Computed values

formula & space group & method & L* value & colour parameter a* & color parameter b* & metric chroma C*$_{ab}$ \\
\hline
ScPd5Te & P4/mmm & r2SCAN & 81 & 2 & 5 & 5 \\
tetragonal ScPd$_{15}$Zn$_4$ & P4/mmm & r2SCAN & 81 & 0.00 & 1 & 1 \\
monoclinic Ca$_2$PtSb & P2$_1$/m & r2SCAN+rVV10 & 74 & -1 & 1 & 1 \\
cubic Cr$_4$RuRh & F$\bar{4}$3m & r2SCAN & 86 & -2 & 0.00 & 2 \\
tetragonal YPtAu$_2$ & I$\bar{4}$m2 & r2SCAN & 78 & 3 & 1 & 3 \\
Au8Zn3In2 & Cmmm & r2SCAN & 89 & 0.00 & 3 & 3 \\
tetragonal Pd$_4$Pt$_4$Ga & I4/mmm & r2SCAN & 86 & 1 & 4 & 4 \\
orthorhombic Er$_2$AlSi$_2$ & Immm & r2SCAN & 76 & 0.00 & 1 & 1 \\
tetragonal Sc$_2$ZrPdO & P4/mmm & r2SCAN & 78 & -9 & 5 & 10 \\
tetragonal TaVRu & I4mm & r2SCAN & 81 & -1 & -1 & 2 \\
orthorhombic NiZr$_6$N$_4$ & Cmcm & r2SCAN & 79 & 0.00 & 9 & 9 \\
monoclinic SnSbAs$_2$ & Cm & r2SCAN+rVV10 & 89 & -1 & -1 & 1 \\
orthorhombic Sr$_2$Pd$_2$Al & Fdd2 & r2SCAN & 81 & -1 & 14 & 14 \\
Ca2Rh4Ga3Ge & P-4m2 & r2SCAN & 82 & -1 & 3 & 3 \\
LaPtAl6 & P4/mmm & r2SCAN & 79 & 0.00 & 1 & 1 \\
orthorhombic Ta$_6$NbW$_5$ & Immm & r2SCAN & 75 & 4 & 0.00 & 4 \\
MgHf2Rh4Zn & R-3m & r2SCAN & 70 & 21 & -2 & 21 \\
NbTe$_{4}$W & Cm & r2SCAN+rVV10 & 67 & 1 & -4 & 4 \\
orthorhombic NbMo$_{14}$Al & Cmmm & r2SCAN & 81 & 2 & 2 & 3 \\
LaMnAgGe2 & I-4m2 & r2SCAN & 75 & -1 & -2 & 2 \\
monoclinic Rh$_2$CuZn & Cm & r2SCAN & 83 & -2 & 2 & 3 \\
Pt5Sn & C2/m & r2SCAN & 84 & -1 & 6 & 6 \\
monoclinic Mg$_6$Ag$_5$Ge & P2/m & r2SCAN & 91 & 0.00 & 1 & 1 \\
trigonal LaSb$_2$O$_6$ & P$\bar{3}$1m & r2SCAN & 42 & 1 & -8 & 8 \\
tetragonal Mg$_3$Rh$_4$Ge & I4/mmm & r2SCAN & 78 & -1 & 2 & 3 \\
Sc4SnCSb & Cmcm & r2SCAN & 72 & 2 & 3 & 3 \\
tetragonal Co$_2$NiPt & I$\bar{4}$m2 & r2SCAN & 84 & 0.00 & -1 & 1 \\
tetragonal Ba$_{10}$As$_4$O$_3$ & I4/mmm & r2SCAN+rVV10 & 59 & -3 & -7 & 8 \\
rhombohedral Ti$_4$NbNi$_5$Sn$_5$ & R3m & r2SCAN & 79 & -1 & 4 & 4 \\
tetragonal V$_5$Mo$_2$Al & I4/mmm & r2SCAN & 79 & 2 & -1 & 2 \\
monoclinic BaPdIn & C2/m & r2SCAN & 79 & 0.00 & 10 & 10 \\
trigonal Y$_3$CBiN & P$\bar{3}$m1 & r2SCAN & 71 & 3 & 7 & 8 \\